At the PBEsol level, Au1 K4 Rb1 Sb2 (No. 166) shows a frequency of the lowest Γ-point optical mode (negative values denote imaginary frequencies) of 36.96 cm^-1.

According to LDA, Bi1 I2 Lu1 O2 (No. 99) has a bulk elastic modulus of 39 GPa.